Simulation summary

Formula; Case; Method; Result
half-Heusler TiIrAs; -0.5% isotropic strain within the (001) plane; PBEsol on HSE06 bands with spin–orbit coupling; "hole mobility μh at 300 K (averaged over directions) 166.6 cm²/Vs; average μh in the strain plane at 300 K 168.7 cm²/Vs; component of the hole mobility tensor normal to the strained plane at 300 K 162.4 cm²/Vs"
half-Heusler TaPtGa; ε_[110] = +2%, uniaxial; PBEsol on HSE06 bands with spin–orbit coupling; "hole mobility μh at 300 K (averaged over directions) 277.6 cm²/Vs; hole mobility parallel to the applied stress at 300 K 395.6 cm²/Vs; average hole mobility perpendicular to the stress at 300 K 218.6 cm²/Vs"